First-principles data

Calculations on monoclinic RuNi4Al5 in C2/m, No. 12 with SevenNet-l3i5 (machine-learned potential) yield a shear modulus (Hill average) of 47.93 GPa, a Young's modulus (Hill average) of 131.6 GPa, a Poisson's ratio (Hill average) of 0.373, a longitudinal speed of sound in a polycrystal of 6.139 km/s, a transverse speed of sound in a polycrystal of 2.760 km/s and an elastic Debye temperature of 400.2 K.
Calculations on triclinic Be2Ge2PSb2As in P1, No. 1 with MACE-MPA-0+D3(BJ) (machine-learned potential) yield a shear modulus (Hill average) of 33.26 GPa, a Young's modulus (Hill average) of 86.74 GPa, a highest zone-centre vibration of the computed cell of 560.0 cm⁻¹, an energy of mixing from Be2Ge2PAs3 and Be2Ge2PSb3 in the C2 structure of 2.989 meV/atom, a Poisson's ratio (Hill average) of 0.304 and a longitudinal speed of sound in a polycrystal of 4.858 km/s.
With PET-OMat-S (machine-learned potential), we obtain for tetragonal Ru4CoNi3Al8 in I4/mmm, No. 139 a shear modulus (Hill average) of 111.8 GPa, a Young's modulus (Hill average) of 278.4 GPa, a highest zone-centre vibration of the computed cell of 453.0 cm⁻¹, an energy of mixing from RuCoAl2 and RuNiAl2 in the P4/mmm structure of -7.529 meV/atom, a Poisson's ratio (Hill average) of 0.245 and a longitudinal speed of sound in a polycrystal of 6.894 km/s.
With PET-OMat-S (machine-learned potential), we obtain for rhombohedral Hf4TiV2N7 in R3m, No. 160 (remark: not the ground state) a shear modulus (Hill average) of 140.3 GPa, a Young's modulus (Hill average) of 352.0 GPa, an elastic constant C11 of 404.9 GPa, an elastic constant C12 of 146.6 GPa, an elastic constant C13 of 157.8 GPa and an elastic constant C33 of 418.1 GPa.
With DFT-HSE06, we obtain for triclinic Rb2TeSeS4 in P1, No. 1 a shear modulus (Hill average) of 5.53 GPa, a Young's modulus (Hill average) of 14.76 GPa, a highest zone-centre vibration of the computed cell of 497.1 cm⁻¹, a Poisson's ratio (Hill average) of 0.334, a longitudinal speed of sound in a polycrystal of 2.624 km/s and a transverse speed of sound in a polycrystal of 1.311 km/s.
With DFT-PBEsol, we obtain for trigonal InAlSb2 in P3m1, No. 156 a shear modulus (Hill average) of 24.11 GPa, a Young's modulus (Hill average) of 61.93 GPa, an elastic constant C11 of 82.99 GPa, an elastic constant C12 of 33.49 GPa, an elastic constant C13 of 24.99 GPa and an elastic constant C33 of 97.91 GPa.
Calculations on Hg3ZnSeTe3 in Pmm2 with DFT-PBEsol yield a shear modulus (Hill average) of 15.89 GPa, a Young's modulus (Hill average) of 42.75 GPa, a Poisson's ratio (Hill average) of 0.345, a longitudinal speed of sound in a polycrystal of 3.002 km/s, a transverse speed of sound in a polycrystal of 1.460 km/s and an elastic Debye temperature of 154.7 K.
With PET-OMat-S (machine-learned potential), we obtain for monoclinic Sc2PtRh7In6 in Pm, No. 6 a shear modulus (Hill average) of 53.14 GPa, a Young's modulus (Hill average) of 142.0 GPa, a highest zone-centre vibration of the computed cell of 235.5 cm⁻¹, an energy of mixing from ScRh4In3 and ScPt4In3 in the R-3m structure of 8.903 meV/atom, a Poisson's ratio (Hill average) of 0.336 and a longitudinal speed of sound in a polycrystal of 4.565 km/s.
With rev-vdW-DF2, we obtain for trigonal MnPd2O6 in P-31m, No. 162 a shear modulus (Hill average) of 44.27 GPa, a Young's modulus (Hill average) of 109.6 GPa, an elastic constant C11 of 311.4 GPa, an elastic constant C12 of 79.56 GPa, an elastic constant C13 of 22.72 GPa and an elastic constant C33 of 39.22 GPa.
With MACE-MPA-0 (machine-learned potential), we obtain for monoclinic La4GaSb in C2/c, No. 15 a shear modulus (Hill average) of 16.00 GPa, a Young's modulus (Hill average) of 41.42 GPa, a Poisson's ratio (Hill average) of 0.294, a longitudinal speed of sound in a polycrystal of 2.875 km/s, a transverse speed of sound in a polycrystal of 1.552 km/s and an elastic Debye temperature of 164.0 K.
Calculations on monoclinic CuGeSiP3 in Cm, No. 8 with PET-OMAD-S (machine-learned potential) yield a shear modulus (Hill average) of 44.57 GPa, a Young's modulus (Hill average) of 115.5 GPa, a Poisson's ratio (Hill average) of 0.296, a longitudinal speed of sound in a polycrystal of 6.289 km/s, a transverse speed of sound in a polycrystal of 3.386 km/s and an elastic Debye temperature of 427.0 K.
With SevenNet-0 (machine-learned potential), we obtain for cubic MgYAuCu in F-43m, No. 216 a shear modulus (Hill average) of 8.88 GPa, a Young's modulus (Hill average) of 25.64 GPa, an elastic constant C11 of 90.84 GPa, an elastic constant C12 of 67.75 GPa, an elastic constant C44 of 7.44 GPa and a Poisson's ratio (Hill average) of 0.443.
With DFT-r2SCAN, we obtain for half-Heusler TiPtGe in F-43m a shear modulus (Hill average) of 67.38 GPa, a Young's modulus (Hill average) of 178.2 GPa, an elastic constant C11 of 226.8 GPa, an elastic constant C12 of 137.4 GPa, an elastic constant C44 of 88.72 GPa and a Poisson's ratio (Hill average) of 0.322.
Calculations on trigonal ScAgTe2 in P-3m1, No. 164 with PET-MAD-S 1.6+D3(BJ) (machine-learned potential) yield a shear modulus (Hill average) of 13.16 GPa, a Young's modulus (Hill average) of 36.72 GPa, an elastic constant C11 of 84.73 GPa, an elastic constant C12 of 48.58 GPa, an elastic constant C13 of 47.09 GPa and an elastic constant C33 of 73.81 GPa.
Calculations on tetragonal TiNb2Mn3 in P4/mmm, No. 123 with PET-OMat-S (machine-learned potential) yield a shear modulus (Hill average) of 78.99 GPa, a Young's modulus (Hill average) of 208.3 GPa, an elastic constant C11 of 359.1 GPa, an elastic constant C12 of 110.0 GPa, an elastic constant C13 of 106.6 GPa and an elastic constant C33 of 358.8 GPa.
Calculations on tetragonal TiNbRh6In4 in I4/mmm, No. 139 with MACE-MPA-0 (machine-learned potential) (remark: doubtful: it relaxed to a cell whose proportions differ from the given one's by over 8%) yield a shear modulus (Hill average) of 28.94 GPa, a Young's modulus (Hill average) of 81.16 GPa, a highest zone-centre vibration of the computed cell of 183.6 cm⁻¹, an energy of mixing from TiRh3In2 and NbRh3In2 in the P4/mmm structure of 11.63 meV/atom, a Poisson's ratio (Hill average) of 0.402 and a longitudinal speed of sound in a polycrystal of 4.176 km/s.
Calculations on Al3InGa6P10 in P1 with MACE-MPA-0+D3(BJ) (machine-learned potential) yield a shear modulus (Hill average) of 40.61 GPa, a Young's modulus (Hill average) of 105.5 GPa, a highest zone-centre vibration of the computed cell of 439.3 cm⁻¹, an energy of mixing from In2Ga3P5 and Al2Ga3P5 in the Imm2 structure of 2.484 meV/atom, a Poisson's ratio (Hill average) of 0.299 and a Vickers hardness (empirical estimate) of 6.132 GPa.
With EAM (force field), we obtain for monoclinic CoNiCu5 in C2/c, No. 15 a shear modulus (Hill average) of 59.52 GPa, a Young's modulus (Hill average) of 154.8 GPa, a highest zone-centre vibration of the computed cell of 293.2 cm⁻¹, an energy of mixing from Co2Cu5 and Ni2Cu5 in the Immm structure of 0.104 meV/atom, a Poisson's ratio (Hill average) of 0.300 and a longitudinal speed of sound in a polycrystal of 4.840 km/s.
Calculations on tetragonal Ti2FeIn in P4/mmm, No. 123 with SevenNet-0 (machine-learned potential) yield a shear modulus (Hill average) of 30.18 GPa, a Young's modulus (Hill average) of 83.91 GPa, an elastic constant C11 of 188.6 GPa, an elastic constant C12 of 125.3 GPa, an elastic constant C13 of 97.57 GPa and an elastic constant C33 of 147.7 GPa.
Calculations on L12 FeNi3 in Pm-3m with MACE-MPA-0 (machine-learned potential) yield a shear modulus (Hill average) of 103.2 GPa, a Young's modulus (Hill average) of 266.4 GPa, a Poisson's ratio (Hill average) of 0.291, a longitudinal speed of sound in a polycrystal of 6.367 km/s, a transverse speed of sound in a polycrystal of 3.459 km/s and an elastic Debye temperature of 514.1 K. Measurements on FeNi3 (phase not stated) find a Debye temperature of 400 K (calorimetric, approximate value, specific heat).
With PET-OMat-S (machine-learned potential), we obtain for tetragonal Sc5RhIn4 in P4/mmm, No. 123 a shear modulus (Hill average) of 35.80 GPa, a Young's modulus (Hill average) of 92.35 GPa, an elastic constant C11 of 110.0 GPa, an elastic constant C12 of 49.31 GPa, an elastic constant C13 of 63.15 GPa and an elastic constant C33 of 88.06 GPa.
Calculations on triclinic Cu2HPS4 in P1, No. 1 with DFT-PBEsol yield a shear modulus (Hill average) of 29.08 GPa, a Young's modulus (Hill average) of 73.40 GPa, a highest zone-centre vibration of the computed cell of 2190 cm⁻¹, a Poisson's ratio (Hill average) of 0.262, a longitudinal speed of sound in a polycrystal of 4.960 km/s and a transverse speed of sound in a polycrystal of 2.817 km/s.
With DFT-r2SCAN, we obtain for tetragonal AgHg2GaSe4 in I-42m, No. 121 a shear modulus (Hill average) of 15.65 GPa, a Young's modulus (Hill average) of 42.78 GPa, an elastic constant C11 of 67.34 GPa, an elastic constant C12 of 48.16 GPa, an elastic constant C13 of 47.40 GPa and an elastic constant C33 of 62.74 GPa.
Calculations on monoclinic Cu4SnGeTe6 in Cm, No. 8 with PET-MAD-S 1.6 (machine-learned potential) yield a shear modulus (Hill average) of 20.84 GPa, a Young's modulus (Hill average) of 55.06 GPa, a highest zone-centre vibration of the computed cell of 207.5 cm⁻¹, an energy of mixing from Cu2SnTe3 and Cu2GeTe3 in the Cm structure of 2.675 meV/atom, a Poisson's ratio (Hill average) of 0.321 and a longitudinal speed of sound in a polycrystal of 3.624 km/s.